DFT results

compound; case; theory; remark; result
amorphous HfO₂ film surface with an areal OH density of 6.7/nm²; "reaction [C3H3N2]H* + Hf(NMe2)4 → [C3H3N2]Hf(NMe2)3* + HNMe2 (Hf(NMe2)4 = tetrakis(dimethylamido)hafnium) at a full inhibitor layer of imidazole (bound by imidazole + OH* → C3H3N2* + H2O; 3.3 per nm²), less one molecule per cell,, 1.19 nm² slab cell, gas phase at 10 Pa"; transition-state theory on r2SCAN+rVV10; "not checked against measurements; an unconfirmed saddle; one patch of a glass that a learned potential made; other bonds change too; with estimated vibrations"; "log10 of the net rate per site in s⁻¹, ignoring competing reactions (150 °C) 4.1; log10 of the net rate per site in s⁻¹, ignoring competing reactions (250 °C) 4.1; log10 of the net rate per site in s⁻¹, ignoring competing reactions (350 °C) 4.0"
amorphous SiO₂ film surface with an areal OH density of 4.1/nm²; "reaction O-[C3H9Si]* + Al(iBu)3 → O-Al(iBu)2* + [C3H9Si]iBu (Al(iBu)3 = triisobutylaluminium) at a full inhibitor layer of (dimethylamino)trimethylsilane (bound by SiMe3(NMe2) + H* → SiC3H9* + C2H7N; 2.8 per nm²), less one molecule per cell,, 1.45 nm² surface unit cell"; r2SCAN+rVV10; "one patch of a glass that a learned potential made; the slab has a lower form"; "Bader charge of the reacting O atom at the transition state -1.64 e; Bader charge of the reacting Si atom at the transition state 2.80 e; Bader charge of the reacting Al atom at the transition state 2.41 e; Bader charge of the reacting C atom at the transition state -0.60 e"
bare TiN(100); "RuO4 adsorbed on a full inhibitor layer of butanoic acid (bound by nPrCOOH → C4H7O2* + ½ H2; 5.6 per nm²), 1.78 nm² cell"; r2SCAN+rVV10; the adsorbed precursor is ionized, so this holds only at about one per cell; "shortest distance from the molecule's O to an inhibitor's H 2.24 Å; height of the precursor's Ru above the undisturbed layer's top heavy atom 0.6 Å; net Bader charge of the adsorbed molecule -0.67 e"
bare Cu(111); triisobutylaluminium adsorbed, 1.48 nm² cell; transition-state theory on optB88-vdW//r2SCAN+rVV10; not checked against measurements; "Arrhenius activation energy of molecular desorption (250 °C) 1.59 eV; log10 of the rate constant of molecular desorption in s⁻¹ (150 °C) -0.4; log10 of the rate constant of molecular desorption in s⁻¹ (250 °C) 3.2; log10 of the rate constant of molecular desorption in s⁻¹ (350 °C) 5.7; log10 of the rate constant of molecular desorption in s⁻¹ (450 °C) 7.4"